According to LDA, monoclinic ordered Mg0.5Zn0.5O in Pm, no. 6 has an energy relative to the Pna21 structure of 0.73 meV/atom.